Relaxed structures from a DFT study of B at the Σ27 (115)[1-10] symmetric tilt grain boundary in fcc Cu

They can include metastable forms and reference structures, such as a clean host or a free molecule. Learned potentials proposed many of the starting structures, and made any amorphous part.

A periodic cell (1 B and 216 Cu atoms), relaxed in r2SCAN with the first 30 atoms held:
217
Lattice="7.5851 0 0 0 13.1378 0 0 0 24.9664" pbc="T T T"
Cu 0 7.559 0.283
Cu 2.528 7.559 0.283
Cu 5.057 7.559 0.283
Cu 1.264 2.945 0.716
Cu 3.793 2.945 0.716
Cu 6.321 2.945 0.716
Cu 1.264 5.498 1.005
Cu 3.793 5.498 1.005
Cu 6.321 5.498 1.005
Cu 0 10.713 0.956
Cu 2.528 10.713 0.956
Cu 5.057 10.713 0.956
Cu 1.264 12.79 1.396
Cu 3.793 12.79 1.396
Cu 6.321 12.79 1.396
Cu 1.264 6.221 23.57
Cu 3.793 6.221 23.57
Cu 6.321 6.221 23.57
Cu 0 4.144 24.01
Cu 2.528 4.144 24.01
Cu 5.057 4.144 24.01
Cu 1.264 12.067 23.961
Cu 3.793 12.067 23.961
Cu 6.321 12.067 23.961
Cu 1.264 9.514 24.25
Cu 3.793 9.514 24.25
Cu 6.321 9.514 24.25
Cu 0 0.99 24.683
Cu 2.528 0.99 24.683
Cu 5.057 0.99 24.683
Cu 1.262 8.721 2.038
Cu 3.789 8.72 2.036
Cu 6.319 8.722 2.035
Cu 0.005 1.588 2.284
Cu 2.531 1.588 2.284
Cu 5.061 1.587 2.279
Cu 2.526 4.09 2.629
Cu 5.055 4.091 2.625
Cu 7.583 4.089 2.629
Cu 2.523 6.686 3.002
Cu 5.051 6.688 3.001
Cu 7.577 6.687 3.002
Cu 1.262 10.974 3.089
Cu 3.788 10.971 3.085
Cu 6.322 10.972 3.086
Cu 1.268 0.126 3.811
Cu 3.801 0.124 3.807
Cu 6.319 0.124 3.808
Cu 1.262 2.544 4.221
Cu 3.798 2.54 4.216
Cu 6.313 2.54 4.215
Cu 5.05 9.148 4.176
Cu 2.523 9.153 4.181
Cu 7.578 9.153 4.181
Cu 1.257 4.996 4.586
Cu 3.788 4.987 4.587
Cu 6.311 4.987 4.587
Cu 3.78 7.346 5.239
Cu 6.308 7.347 5.239
Cu 1.251 7.354 5.238
Cu 0.001 11.629 5.173
Cu 2.521 11.629 5.173
Cu 5.053 11.616 5.151
Cu 2.542 0.903 5.784
Cu 5.053 0.887 5.817
Cu 7.565 0.903 5.783
Cu 2.534 3.32 6.191
Cu 5.047 3.274 6.225
Cu 7.562 3.32 6.192
Cu 1.254 9.869 6.262
Cu 3.785 9.864 6.258
Cu 6.307 9.863 6.259
Cu 2.514 5.692 6.654
Cu 5.042 5.672 6.653
Cu 7.57 5.693 6.653
Cu 3.791 12.342 7.24
Cu 6.304 12.34 7.238
Cu 2.513 8.094 7.333
Cu 5.039 8.091 7.332
Cu 7.567 8.096 7.333
Cu 1.256 12.407 7.289
Cu 1.256 1.728 7.707
Cu 3.788 1.562 7.888
Cu 6.307 1.561 7.887
Cu 3.779 4.027 8.216
Cu 6.302 4.027 8.215
Cu 1.248 4.088 8.209
Cu 2.516 10.535 8.347
Cu 7.569 10.535 8.347
Cu 5.042 10.559 8.368
Cu 3.776 6.43 8.656
Cu 6.298 6.431 8.656
Cu 1.244 6.452 8.666
Cu 1.244 8.702 9.434
Cu 3.775 8.694 9.433
Cu 6.299 8.696 9.433
Cu 7.488 12.802 9.543
Cu 5.044 12.971 9.526
B 1.251 1.088 9.572
Cu 2.599 12.803 9.55
Cu 5.044 2.487 9.846
Cu 2.559 2.556 9.855
Cu 7.526 2.552 9.855
Cu 2.51 4.99 10.184
Cu 5.034 4.955 10.173
Cu 7.559 4.988 10.184
Cu 1.248 10.872 10.551
Cu 3.792 10.872 10.553
Cu 6.29 10.874 10.552
Cu 1.244 6.871 11.112
Cu 3.78 6.867 11.108
Cu 6.295 6.868 11.107
Cu 3.788 1.107 11.503
Cu 6.298 1.105 11.502
Cu 1.251 1.138 11.59
Cu 2.51 8.909 11.593
Cu 5.036 8.907 11.599
Cu 7.563 8.911 11.593
Cu 1.241 3.678 11.798
Cu 3.772 3.655 11.787
Cu 6.295 3.653 11.786
Cu 2.514 12.169 12.229
Cu 5.04 12.187 12.209
Cu 7.568 12.169 12.227
Cu 2.512 5.581 12.81
Cu 5.038 5.579 12.811
Cu 7.563 5.58 12.81
Cu 1.243 10.198 13.204
Cu 3.772 10.204 13.202
Cu 6.298 10.206 13.2
Cu 2.506 2.475 13.482
Cu 5.035 2.471 13.471
Cu 7.562 2.476 13.482
Cu 1.248 7.628 13.533
Cu 3.774 7.627 13.532
Cu 6.308 7.63 13.53
Cu 1.248 0.38 13.924
Cu 3.776 0.385 13.893
Cu 6.305 0.385 13.893
Cu 6.302 4.448 14.573
Cu 1.246 4.454 14.574
Cu 3.775 4.45 14.572
Cu 2.507 11.566 14.776
Cu 5.035 11.57 14.771
Cu 7.562 11.566 14.776
Cu 2.514 9.073 15.129
Cu 5.042 9.074 15.126
Cu 7.569 9.073 15.129
Cu 2.516 6.484 15.527
Cu 5.044 6.487 15.523
Cu 7.571 6.483 15.527
Cu 1.242 2.188 15.608
Cu 3.773 2.186 15.603
Cu 6.297 2.185 15.603
Cu 1.24 13.021 16.324
Cu 3.768 13.024 16.31
Cu 6.296 13.024 16.311
Cu 2.515 4.008 16.698
Cu 5.042 4.009 16.698
Cu 7.57 4.008 16.699
Cu 1.248 10.617 16.727
Cu 3.778 10.618 16.727
Cu 6.304 10.619 16.726
Cu 1.254 8.184 17.098
Cu 3.784 8.186 17.099
Cu 6.311 8.187 17.099
Cu 2.512 1.52 17.671
Cu 5.038 1.52 17.672
Cu 7.566 1.52 17.671
Cu 1.258 5.822 17.737
Cu 3.786 5.825 17.735
Cu 6.314 5.825 17.735
Cu 2.514 12.246 18.314
Cu 5.04 12.248 18.31
Cu 7.566 12.246 18.314
Cu 2.519 9.864 18.731
Cu 5.049 9.867 18.732
Cu 7.576 9.864 18.731
Cu 1.255 3.284 18.753
Cu 3.783 3.285 18.752
Cu 6.311 3.285 18.752
Cu 2.527 7.481 19.159
Cu 5.055 7.483 19.16
Cu 7.584 7.481 19.16
Cu 1.251 0.764 19.746
Cu 3.779 0.765 19.748
Cu 6.308 0.766 19.747
Cu 2.528 5.063 19.806
Cu 5.056 5.064 19.805
Cu 7.584 5.063 19.805
Cu 1.256 11.545 20.373
Cu 3.785 11.546 20.375
Cu 6.311 11.546 20.375
Cu 1.263 9.111 20.734
Cu 3.791 9.111 20.734
Cu 6.32 9.112 20.734
Cu 2.523 2.57 20.809
Cu 5.051 2.571 20.808
Cu 7.579 2.569 20.809
Cu 1.271 6.701 21.152
Cu 3.799 6.701 21.152
Cu 6.327 6.701 21.151
Cu 1.264 4.407 21.879
Cu 3.793 4.407 21.88
Cu 6.322 4.407 21.879
Cu 2.522 0.108 21.974
Cu 5.05 0.109 21.971
Cu 7.578 0.108 21.973
Cu 2.526 10.654 22.337
Cu 5.054 10.653 22.338
Cu 7.583 10.654 22.337
Cu 0.004 8.16 22.68
Cu 2.533 8.159 22.68
Cu 5.061 8.159 22.68
Cu 1.262 2.151 22.938
Cu 3.79 2.151 22.939
Cu 6.319 2.151 22.939

A periodic cell (1 B and 216 Cu atoms), relaxed in r2SCAN with the first 30 atoms held:
217
Lattice="7.5851 0 0 0 13.1378 0 0 0 24.9664" pbc="T T T"
Cu 0 7.559 0.283
Cu 2.528 7.559 0.283
Cu 5.057 7.559 0.283
Cu 1.264 2.945 0.716
Cu 3.793 2.945 0.716
Cu 6.321 2.945 0.716
Cu 1.264 5.498 1.005
Cu 3.793 5.498 1.005
Cu 6.321 5.498 1.005
Cu 0 10.713 0.956
Cu 2.528 10.713 0.956
Cu 5.057 10.713 0.956
Cu 1.264 12.79 1.396
Cu 3.793 12.79 1.396
Cu 6.321 12.79 1.396
Cu 1.264 6.221 23.57
Cu 3.793 6.221 23.57
Cu 6.321 6.221 23.57
Cu 0 4.144 24.01
Cu 2.528 4.144 24.01
Cu 5.057 4.144 24.01
Cu 1.264 12.067 23.961
Cu 3.793 12.067 23.961
Cu 6.321 12.067 23.961
Cu 1.264 9.514 24.25
Cu 3.793 9.514 24.25
Cu 6.321 9.514 24.25
Cu 0 0.99 24.683
Cu 2.528 0.99 24.683
Cu 5.057 0.99 24.683
Cu 1.262 8.735 2
Cu 3.79 8.733 1.999
Cu 6.32 8.733 1.999
Cu 0.008 1.594 2.285
Cu 2.535 1.593 2.285
Cu 5.065 1.594 2.287
Cu 0 4.097 2.632
Cu 2.527 4.098 2.631
Cu 5.057 4.097 2.631
Cu 2.523 6.691 2.987
Cu 5.051 6.69 2.989
Cu 7.58 6.692 2.988
Cu 1.267 10.985 3.101
Cu 3.793 10.984 3.098
Cu 6.326 10.985 3.097
Cu 1.279 0.141 3.819
Cu 3.803 0.142 3.815
Cu 6.341 0.142 3.815
Cu 2.526 9.122 4.108
Cu 5.056 9.12 4.101
Cu 7.58 9.121 4.108
Cu 1.267 2.561 4.225
Cu 3.794 2.562 4.223
Cu 6.327 2.562 4.224
Cu 1.257 5.004 4.597
Cu 3.784 5.004 4.594
Cu 6.317 5.006 4.595
Cu 1.252 7.355 5.231
Cu 3.78 7.355 5.232
Cu 6.309 7.356 5.234
Cu 0.011 11.657 5.19
Cu 2.534 11.655 5.193
Cu 5.064 11.654 5.17
Cu 0.017 0.941 5.804
Cu 2.537 0.94 5.803
Cu 5.07 0.941 5.786
Cu 1.258 9.82 6.13
Cu 3.807 9.821 6.13
Cu 6.307 9.827 6.137
Cu 2.517 3.343 6.218
Cu 5.053 3.342 6.211
Cu 7.578 3.342 6.223
Cu 2.51 5.725 6.676
Cu 5.038 5.714 6.666
Cu 7.572 5.724 6.675
Cu 3.823 12.432 7.244
Cu 6.326 12.434 7.235
Cu 2.501 8.123 7.334
Cu 5.035 8.116 7.329
Cu 7.564 8.126 7.337
Cu 1.283 12.443 7.301
Cu 1.267 1.72 7.834
Cu 3.817 1.702 7.806
Cu 6.312 1.682 7.829
Cu 2.576 10.521 8.115
Cu 7.552 10.544 8.139
Cu 1.242 4.134 8.236
Cu 3.769 4.094 8.228
Cu 6.296 4.082 8.237
Cu 5.081 10.562 8.237
Cu 1.241 6.55 8.71
Cu 3.771 6.49 8.684
Cu 6.294 6.471 8.672
Cu 7.546 0.135 9.383
Cu 2.647 0.167 9.357
Cu 6.272 8.741 9.427
Cu 3.739 8.78 9.409
Cu 1.178 8.902 9.493
Cu 5.106 13.061 9.457
Cu 5.033 2.49 9.834
Cu 2.514 2.574 9.834
Cu 7.565 2.569 9.841
Cu 1.36 11.44 9.936
Cu 2.5 5.024 10.204
Cu 5.003 4.985 10.191
Cu 7.557 5.028 10.2
Cu 3.837 11.078 10.305
Cu 6.466 10.973 10.417
Cu 1.27 6.932 11.119
Cu 6.215 6.883 11.098
Cu 3.737 6.978 11.112
Cu 1.271 1.088 11.447
Cu 3.771 1.041 11.463
Cu 6.301 1.098 11.478
Cu 2.474 9.132 11.537
Cu 4.994 9.052 11.529
B 0.807 10.477 11.499
Cu 7.478 8.756 11.721
Cu 1.227 3.644 11.768
Cu 3.757 3.611 11.757
Cu 6.281 3.642 11.763
Cu 2.451 11.989 12.149
Cu 5.029 12.103 12.166
Cu 7.56 12.195 12.21
Cu 2.505 5.563 12.768
Cu 4.996 5.562 12.772
Cu 7.542 5.584 12.755
Cu 6.299 10.191 13.234
Cu 3.786 10.161 13.287
Cu 2.494 2.428 13.431
Cu 5.017 2.427 13.435
Cu 7.55 2.423 13.427
Cu 1.236 10.058 13.407
Cu 3.748 7.628 13.527
Cu 1.234 7.537 13.608
Cu 6.258 7.572 13.574
Cu 3.745 0.314 13.827
Cu 1.253 0.348 13.864
Cu 6.279 0.351 13.869
Cu 1.224 4.429 14.518
Cu 3.755 4.418 14.534
Cu 6.286 4.426 14.518
Cu 2.503 11.55 14.797
Cu 5.036 11.559 14.786
Cu 7.552 11.565 14.801
Cu 2.519 9.01 15.204
Cu 5.035 9.042 15.164
Cu 7.532 9.008 15.195
Cu 5.02 6.446 15.54
Cu 1.23 2.169 15.562
Cu 3.761 2.152 15.552
Cu 6.288 2.17 15.564
Cu 2.503 6.435 15.553
Cu 7.547 6.431 15.563
Cu 1.238 13.02 16.305
Cu 3.767 13.015 16.294
Cu 6.29 13.02 16.307
Cu 2.503 3.986 16.663
Cu 5.029 3.99 16.664
Cu 7.558 3.992 16.664
Cu 1.24 10.595 16.728
Cu 3.774 10.603 16.739
Cu 6.295 10.604 16.739
Cu 1.241 8.15 17.135
Cu 3.781 8.157 17.139
Cu 6.29 8.156 17.14
Cu 2.506 1.518 17.644
Cu 5.03 1.518 17.646
Cu 7.56 1.519 17.648
Cu 1.247 5.784 17.754
Cu 3.774 5.789 17.754
Cu 6.3 5.788 17.755
Cu 2.51 12.239 18.298
Cu 5.036 12.242 18.302
Cu 7.566 12.239 18.3
Cu 1.248 3.278 18.735
Cu 3.775 3.279 18.737
Cu 6.303 3.279 18.734
Cu 2.512 9.852 18.737
Cu 5.043 9.854 18.743
Cu 7.571 9.852 18.738
Cu 2.516 7.461 19.177
Cu 5.045 7.461 19.184
Cu 7.572 7.46 19.177
Cu 1.248 0.762 19.727
Cu 3.775 0.762 19.728
Cu 6.304 0.762 19.728
Cu 2.519 5.041 19.823
Cu 5.047 5.044 19.821
Cu 7.576 5.042 19.821
Cu 1.254 11.542 20.364
Cu 3.781 11.542 20.366
Cu 6.31 11.543 20.366
Cu 1.257 9.105 20.741
Cu 3.785 9.105 20.74
Cu 6.315 9.105 20.741
Cu 2.518 2.562 20.801
Cu 5.047 2.562 20.8
Cu 7.576 2.562 20.799
Cu 1.263 6.69 21.161
Cu 3.789 6.689 21.163
Cu 6.32 6.689 21.163
Cu 1.26 4.394 21.887
Cu 3.789 4.394 21.888
Cu 6.317 4.393 21.886
Cu 2.52 0.104 21.961
Cu 5.049 0.104 21.961
Cu 7.577 0.105 21.96
Cu 2.524 10.656 22.334
Cu 5.052 10.656 22.334
Cu 7.581 10.656 22.333
Cu 0.001 8.158 22.683
Cu 2.529 8.158 22.683
Cu 5.058 8.158 22.682
Cu 1.261 2.142 22.934
Cu 3.789 2.142 22.935
Cu 6.318 2.142 22.934

A periodic cell (1 B and 215 Cu atoms), relaxed in r2SCAN with the first 30 atoms held:
216
Lattice="7.5851 0 0 0 13.1378 0 0 0 24.9664" pbc="T T T"
Cu 0 7.559 0.283
Cu 2.528 7.559 0.283
Cu 5.057 7.559 0.283
Cu 1.264 2.945 0.716
Cu 3.793 2.945 0.716
Cu 6.321 2.945 0.716
Cu 1.264 5.498 1.005
Cu 3.793 5.498 1.005
Cu 6.321 5.498 1.005
Cu 0 10.713 0.956
Cu 2.528 10.713 0.956
Cu 5.057 10.713 0.956
Cu 1.264 12.79 1.396
Cu 3.793 12.79 1.396
Cu 6.321 12.79 1.396
Cu 1.264 6.221 23.57
Cu 3.793 6.221 23.57
Cu 6.321 6.221 23.57
Cu 0 4.144 24.01
Cu 2.528 4.144 24.01
Cu 5.057 4.144 24.01
Cu 1.264 12.067 23.961
Cu 3.793 12.067 23.961
Cu 6.321 12.067 23.961
Cu 1.264 9.514 24.25
Cu 3.793 9.514 24.25
Cu 6.321 9.514 24.25
Cu 0 0.99 24.683
Cu 2.528 0.99 24.683
Cu 5.057 0.99 24.683
Cu 1.261 8.703 2.042
Cu 3.79 8.702 2.042
Cu 6.319 8.703 2.042
Cu 0.003 1.582 2.287
Cu 2.533 1.582 2.286
Cu 5.061 1.582 2.286
Cu 2.526 4.081 2.638
Cu 5.054 4.082 2.637
Cu 7.582 4.082 2.638
Cu 2.521 6.667 3.025
Cu 5.049 6.667 3.025
Cu 7.578 6.667 3.025
Cu 1.263 10.947 3.083
Cu 3.792 10.948 3.083
Cu 6.32 10.948 3.083
Cu 1.267 0.099 3.808
Cu 3.798 0.101 3.811
Cu 6.322 0.102 3.812
Cu 1.261 2.514 4.228
Cu 3.792 2.515 4.23
Cu 6.314 2.516 4.231
Cu 2.522 9.118 4.19
Cu 5.05 9.119 4.189
Cu 7.578 9.118 4.19
Cu 1.255 4.956 4.612
Cu 3.786 4.957 4.614
Cu 6.31 4.957 4.614
Cu 2.525 11.578 5.158
Cu 5.053 11.579 5.158
Cu 7.581 11.579 5.158
Cu 1.249 7.319 5.27
Cu 3.78 7.317 5.274
Cu 6.304 7.318 5.274
Cu 2.523 0.848 5.801
Cu 7.582 0.849 5.801
Cu 5.052 0.851 5.811
Cu 2.519 3.245 6.223
Cu 5.044 3.246 6.239
Cu 7.569 3.246 6.222
Cu 1.253 9.823 6.28
Cu 3.783 9.818 6.279
Cu 6.309 9.819 6.279
Cu 2.512 5.643 6.678
Cu 5.039 5.636 6.696
Cu 7.566 5.642 6.679
Cu 1.257 12.303 7.248
Cu 3.783 12.299 7.243
Cu 6.316 12.299 7.243
Cu 5.038 8.043 7.381
Cu 2.509 8.054 7.37
Cu 7.566 8.054 7.371
Cu 1.25 1.53 7.846
Cu 3.764 1.525 7.852
Cu 6.323 1.526 7.853
Cu 1.242 3.989 8.196
Cu 3.758 3.978 8.235
Cu 6.312 3.979 8.234
Cu 2.515 10.517 8.379
Cu 5.042 10.508 8.377
Cu 7.57 10.519 8.38
Cu 1.241 6.386 8.695
Cu 3.746 6.379 8.705
Cu 6.32 6.38 8.705
Cu 5.043 12.923 9.446
Cu 1.243 8.673 9.463
Cu 3.771 8.668 9.472
Cu 6.3 8.669 9.473
Cu 0.002 12.954 9.494
Cu 2.5 12.954 9.494
Cu 5.037 2.391 9.747
Cu 0.014 2.418 9.803
Cu 2.479 2.418 9.801
Cu 0.033 4.849 10.227
Cu 2.44 4.849 10.232
Cu 5.031 4.911 10.158
Cu 1.248 10.9 10.541
Cu 3.775 10.908 10.545
Cu 6.308 10.911 10.546
Cu 1.245 6.833 11.126
Cu 3.762 6.796 11.13
Cu 6.315 6.797 11.131
Cu 3.795 0.993 11.382
Cu 6.288 0.987 11.377
Cu 1.248 1.253 11.565
B 1.233 3.479 11.587
Cu 3.78 3.459 11.615
Cu 6.282 3.454 11.614
Cu 2.509 8.868 11.618
Cu 5.036 8.854 11.622
Cu 7.562 8.87 11.618
Cu 0.006 12.21 12.213
Cu 2.492 12.211 12.213
Cu 5.04 12.163 12.239
Cu 0.026 5.274 12.68
Cu 2.475 5.29 12.688
Cu 5.041 5.369 12.72
Cu 1.241 10.196 13.181
Cu 3.767 10.192 13.183
Cu 6.302 10.194 13.184
Cu 0.038 2.717 13.396
Cu 2.442 2.721 13.397
Cu 5.033 2.675 13.508
Cu 1.248 7.451 13.547
Cu 3.767 7.455 13.543
Cu 6.316 7.454 13.543
Cu 3.767 0.53 13.817
Cu 6.315 0.53 13.815
Cu 1.25 0.506 13.88
Cu 1.248 4.643 14.716
Cu 3.768 4.617 14.665
Cu 6.316 4.618 14.663
Cu 2.505 11.633 14.704
Cu 5.032 11.642 14.703
Cu 7.56 11.634 14.704
Cu 2.511 9.077 15.073
Cu 5.04 9.073 15.068
Cu 7.569 9.078 15.073
Cu 3.745 2.28 15.548
Cu 6.325 2.28 15.548
Cu 1.242 2.285 15.565
Cu 2.521 6.584 15.634
Cu 5.045 6.57 15.621
Cu 7.569 6.585 15.637
Cu 3.764 13.095 16.236
Cu 6.296 13.095 16.235
Cu 1.238 13.087 16.26
Cu 5.044 4.039 16.745
Cu 1.248 10.671 16.662
Cu 3.777 10.673 16.66
Cu 6.303 10.673 16.659
Cu 2.519 4.042 16.768
Cu 7.567 4.042 16.769
Cu 1.254 8.267 17.113
Cu 3.785 8.264 17.11
Cu 6.309 8.264 17.111
Cu 2.51 1.563 17.632
Cu 5.037 1.571 17.611
Cu 7.565 1.563 17.632
Cu 1.258 5.876 17.767
Cu 3.789 5.873 17.767
Cu 6.311 5.874 17.768
Cu 5.04 12.296 18.248
Cu 2.514 12.29 18.255
Cu 7.564 12.29 18.255
Cu 2.521 9.917 18.703
Cu 5.048 9.921 18.703
Cu 7.576 9.918 18.703
Cu 1.255 3.284 18.793
Cu 3.786 3.286 18.79
Cu 6.308 3.285 18.79
Cu 2.528 7.529 19.167
Cu 5.055 7.531 19.167
Cu 7.583 7.529 19.167
Cu 1.25 0.786 19.714
Cu 3.781 0.791 19.71
Cu 6.304 0.791 19.71
Cu 2.528 5.084 19.808
Cu 5.056 5.086 19.81
Cu 7.584 5.084 19.808
Cu 1.256 11.574 20.34
Cu 3.786 11.576 20.34
Cu 6.312 11.577 20.34
Cu 1.264 9.142 20.72
Cu 3.792 9.143 20.721
Cu 6.319 9.144 20.721
Cu 2.523 2.564 20.831
Cu 5.05 2.566 20.832
Cu 7.579 2.564 20.83
Cu 1.271 6.72 21.149
Cu 3.799 6.721 21.149
Cu 6.328 6.721 21.15
Cu 1.264 4.416 21.877
Cu 3.792 4.417 21.876
Cu 6.322 4.417 21.877
Cu 2.521 0.118 21.959
Cu 5.049 0.118 21.959
Cu 7.577 0.117 21.959
Cu 2.526 10.674 22.32
Cu 5.054 10.673 22.322
Cu 7.583 10.673 22.32
Cu 0.005 8.172 22.672
Cu 2.534 8.172 22.673
Cu 5.062 8.173 22.672
Cu 1.261 2.156 22.95
Cu 6.318 2.156 22.949
Cu 3.789 2.156 22.95

A slab (1 B and 216 Cu atoms), relaxed in r2SCAN with the first 30 atoms held:
217
Lattice="7.5851 0 0 0 13.1378 0 0 0 37.52" pbc="T T F"
Cu 1.266 6.223 17.369
Cu 3.794 6.223 17.369
Cu 6.323 6.223 17.369
Cu 1.266 12.188 17.697
Cu 3.794 12.188 17.697
Cu 6.323 12.188 17.697
Cu 0.002 4.132 17.846
Cu 2.53 4.132 17.846
Cu 5.058 4.132 17.846
Cu 1.266 9.626 17.923
Cu 3.794 9.626 17.923
Cu 6.323 9.626 17.923
Cu 0.002 1.092 18.563
Cu 2.53 1.092 18.563
Cu 5.058 1.092 18.563
Cu 0.002 7.661 18.952
Cu 2.53 7.661 18.952
Cu 5.058 7.661 18.952
Cu 1.266 3.057 19.593
Cu 3.794 3.057 19.593
Cu 6.323 3.057 19.593
Cu 0.002 10.701 19.669
Cu 2.53 10.701 19.669
Cu 5.058 10.701 19.669
Cu 1.266 5.619 19.819
Cu 3.794 5.619 19.819
Cu 6.323 5.619 19.819
Cu 1.266 12.792 20.146
Cu 3.794 12.792 20.146
Cu 6.323 12.792 20.146
Cu 2.512 5.336 6.495
Cu 5.04 5.336 6.495
Cu 7.569 5.336 6.495
Cu 1.252 9.744 7.048
Cu 3.78 9.744 7.047
Cu 6.308 9.744 7.047
Cu 2.514 2.807 7.162
Cu 5.043 2.807 7.162
Cu 7.571 2.807 7.161
Cu 1.256 0.559 7.467
Cu 3.784 0.559 7.466
Cu 6.312 0.559 7.467
Cu 1.249 7.219 7.538
Cu 3.778 7.219 7.538
Cu 6.306 7.219 7.538
Cu 2.515 11.551 8.202
Cu 5.043 11.551 8.202
Cu 7.572 11.551 8.203
Cu 1.249 4.644 8.419
Cu 3.777 4.644 8.419
Cu 6.305 4.644 8.419
Cu 2.517 8.922 8.935
Cu 5.045 8.922 8.935
Cu 7.573 8.923 8.935
Cu 1.248 2.262 9.216
Cu 3.776 2.262 9.216
Cu 6.305 2.262 9.215
Cu 2.515 6.474 9.625
Cu 5.044 6.474 9.625
Cu 7.572 6.474 9.625
Cu 1.25 13.013 9.818
Cu 3.779 13.013 9.818
Cu 6.307 13.013 9.819
Cu 1.257 10.633 10.334
Cu 3.785 10.633 10.334
Cu 6.313 10.634 10.335
Cu 2.515 4.001 10.492
Cu 5.044 4.001 10.491
Cu 7.572 4.001 10.491
Cu 1.256 8.224 10.974
Cu 3.784 8.224 10.974
Cu 6.312 8.224 10.975
Cu 2.517 1.517 11.255
Cu 5.046 1.517 11.254
Cu 7.574 1.518 11.255
Cu 1.257 5.775 11.681
Cu 3.786 5.775 11.681
Cu 6.315 5.775 11.681
Cu 2.521 12.274 11.888
Cu 5.049 12.274 11.888
Cu 7.578 12.275 11.888
Cu 2.526 9.914 12.443
Cu 5.055 9.914 12.443
Cu 7.583 9.914 12.442
Cu 1.259 3.222 12.523
Cu 3.787 3.222 12.522
Cu 6.315 3.222 12.522
Cu 2.527 7.495 12.996
Cu 5.055 7.495 12.997
Cu 7.584 7.495 12.997
Cu 1.257 0.788 13.369
Cu 3.785 0.788 13.369
Cu 6.314 0.788 13.369
Cu 0 4.985 13.671
Cu 2.529 4.985 13.67
Cu 5.056 4.985 13.67
Cu 1.263 11.582 14.012
Cu 3.792 11.583 14.012
Cu 6.32 11.582 14.012
Cu 1.266 9.148 14.482
Cu 3.795 9.148 14.482
Cu 6.324 9.148 14.482
Cu 2.526 2.526 14.599
Cu 5.055 2.526 14.6
Cu 7.583 2.526 14.6
Cu 1.269 6.678 14.954
Cu 3.797 6.678 14.954
Cu 6.325 6.678 14.954
Cu 2.525 0.129 15.626
Cu 5.053 0.13 15.627
Cu 7.581 0.129 15.627
Cu 1.266 4.363 15.724
Cu 3.793 4.363 15.723
Cu 6.322 4.364 15.724
Cu 0.001 10.745 16.03
Cu 2.529 10.745 16.03
Cu 5.058 10.745 16.03
Cu 0.006 8.187 16.425
Cu 2.534 8.187 16.424
Cu 5.063 8.187 16.424
Cu 1.263 2.1 16.736
Cu 3.792 2.1 16.736
Cu 6.32 2.1 16.736
Cu 1.262 8.67 20.778
Cu 3.791 8.67 20.779
Cu 6.32 8.671 20.778
Cu 0.006 1.617 21.09
Cu 2.535 1.617 21.09
Cu 5.062 1.618 21.09
Cu 0.001 4.176 21.483
Cu 2.529 4.175 21.484
Cu 5.058 4.175 21.483
Cu 1.265 10.933 21.791
Cu 3.793 10.933 21.793
Cu 6.321 10.933 21.791
Cu 2.52 6.699 21.887
Cu 5.054 6.699 21.887
Cu 7.58 6.7 21.889
Cu 1.268 0.11 22.561
Cu 3.797 0.108 22.563
Cu 6.324 0.109 22.561
Cu 2.522 9.096 22.916
Cu 5.056 9.096 22.917
Cu 7.582 9.095 22.916
Cu 1.265 2.58 23.032
Cu 3.795 2.577 23.035
Cu 6.322 2.58 23.032
Cu 1.261 5.013 23.498
Cu 3.79 5.008 23.497
Cu 6.318 5.014 23.497
Cu 2.524 11.555 23.846
Cu 5.059 11.554 23.846
Cu 7.584 11.553 23.844
Cu 3.783 7.352 24.127
Cu 1.251 7.356 24.153
Cu 6.316 7.358 24.154
Cu 2.524 0.931 24.519
Cu 5.056 0.929 24.519
Cu 7.582 0.928 24.518
Cu 1.254 9.79 25.001
Cu 3.786 9.798 24.983
Cu 6.32 9.79 25.002
Cu 2.524 3.346 25.072
Cu 5.054 3.343 25.075
Cu 7.582 3.34 25.075
Cu 2.519 5.703 25.618
Cu 5.046 5.702 25.616
Cu 7.575 5.694 25.624
Cu 1.254 12.349 25.834
Cu 6.316 12.349 25.834
Cu 3.785 12.356 25.829
Cu 2.532 8.089 26.242
Cu 5.032 8.089 26.24
Cu 7.574 8.082 26.28
Cu 1.254 1.655 26.545
Cu 3.782 1.66 26.546
Cu 6.312 1.655 26.546
Cu 2.518 10.584 27.017
Cu 5.042 10.583 27.017
Cu 7.573 10.582 27.034
Cu 1.253 4.06 27.194
Cu 3.782 4.068 27.183
Cu 6.309 4.056 27.192
Cu 1.304 6.432 27.691
Cu 3.78 6.446 27.689
Cu 6.259 6.427 27.687
Cu 2.512 13.046 27.89
Cu 5.045 13.045 27.891
Cu 7.571 13.043 27.899
Cu 1.301 8.838 28.294
Cu 3.777 8.846 28.296
Cu 6.253 8.835 28.292
Cu 2.514 2.35 28.593
Cu 5.043 2.351 28.591
Cu 7.572 2.354 28.588
B 7.569 7.368 28.977
Cu 1.251 11.201 29.106
Cu 3.775 11.219 29.096
Cu 6.3 11.2 29.105
Cu 2.543 4.954 29.327
Cu 5.015 4.956 29.328
Cu 7.572 5.079 29.364
Cu 1.244 0.64 29.986
Cu 3.776 0.636 29.977
Cu 6.306 0.637 29.983
Cu 3.777 7.137 30.052
Cu 1.416 7.076 30.276
Cu 6.137 7.073 30.275
Cu 7.566 9.281 30.318
Cu 2.533 9.396 30.394
Cu 5.016 9.395 30.394
Cu 3.778 3.139 30.497
Cu 1.238 3.197 30.464
Cu 6.317 3.196 30.465
Cu 2.51 11.902 31.031
Cu 5.038 11.901 31.03
Cu 7.567 11.856 31.025
